DFT results

amorphous In-Ga oxide (In:Ga = 3:1), O atom (bonded to 4 In; 3.02 Å from the defect) at an O vacancy holding two H (charge +2; as one H on metal and a hydroxyl; the missing O was bonded to 2 In and 2 Ga; nearest metals Ga at 2.0 Å, In at 2.2 Å, Ga at 2.2 Å, In at 2.7 Å and Ga at 3.4 Å); DFT (r2SCAN) (remark: not checked against measurements; a learned potential made the glass; without the cell's charged background, about 0.2 eV higher per unit of positive charge; with the core hole its sign may differ); initial-state ΔBE(O 1s) vs. the O mean in the defect-free film 0.25 eV; initial-state O 1s core-level binding energy shift relative to the same atom in the defect-free structure 0.24 eV